Computed values

According to r²SCAN, ZnPd2Sc3 [P4/mmm, No. 123] has an enthalpy of formation of -0.75 eV atom⁻¹.
At the r²SCAN level, Ni6Mg2N [Fm-3m, No. 225] shows an EFG V_zz (Mg) of 0.00 ×10²¹ V/m², an EFG V_zz (Ni) of 3.57 ×10²¹ V/m², a Ni quadrupolar asymmetry parameter η_Q of 0.00, a magnitude of the Ni quadrupole coupling constant of 14.0 MHz, a highest pure quadrupole resonance frequency of nickel of 6.98 MHz and an EFG V_zz (N) of 0.00 ×10²¹ V/m².
According to r²SCAN, ScMg8Pd6 [R-3] has a plasma energy ħω_p of 4.46 eV, an RMS Fermi velocity of 6.32 ×10⁵ m/s, a ρ_0 × λ of 16.4 ×10⁻¹⁶ Ω m², a minimum unscreened plasma frequency of 4.29 eV, a ħω_p (max) of 4.79 eV and a ρλ product along the best axis of 14.5 ×10⁻¹⁶ Ω m².
At the r²SCAN level, AlIrCoZr [F-43m, No. 216] shows a largest local spin moment inside an integration sphere of 1.48 Bohr magnetons.